Calculated properties

Mo1 P2 Sb2 W1 (Cm), biaxial ε$_∥$ = -1.2%, (001) plane
functional: DFT-r2SCAN
DOS near E$_F$ (about ±0.2 eV): 0.182 states/eV per atom
ΔE vs. the undeformed cell: 4.739 meV atom⁻¹
mean in-plane stress (negative in compression): -3.549 GPa

intermetallic Sc$_3$CoPt$_2$ (P4/mmm), under 8 GPa pressure
functional: PBEsol+SOC
DOS near E$_F$ (about ±0.2 eV): 0.621 states/eV per atom
maximum absolute local orbital moment: 0.030 μB

ZrTaCr$_2$C$_4$ (zirconium tantalum chromium carbide) (R$\bar{3}$m)
functional: AM05
DOS near E$_F$ (about ±0.2 eV): 0.732 states/eV per atom
spin polarisation of the electronic states near the Fermi level: 43.32 %
maximum local spin moment: 1.371 μB

B19 MoRh (Pmma), biaxial ε$_∥$ = -1%, (100) plane
functional: vdW-DF3-opt2
DOS near E$_F$ (about ±0.2 eV): 0.775 states/eV per atom
⟨v$_F$⟩: 5.244 10⁵ m/s

intermetallic BaPd$_2$Al$_5$ (Immm)
functional: DFT-PBEsol
DOS near E$_F$ (about ±0.2 eV): 0.334 states/eV per atom

In3 P2 Sb1 (I4/mmm)
functional: DFT-HSE06
DOS near E$_F$ (about ±0.2 eV): 0.397 states/eV per atom

B2 VRu, uniaxial ε_[111] = +2.4%, ε$_⊥$ = 0
functional: WC
DOS near E$_F$ (about ±0.2 eV): 1.745 states/eV per atom
⟨v$_F$⟩: 2.883 10⁵ m/s

zirconium ditelluride (R$\bar{3}$m)
functional: HLE17
DOS near E$_F$ (about ±0.2 eV): 0.210 states/eV per atom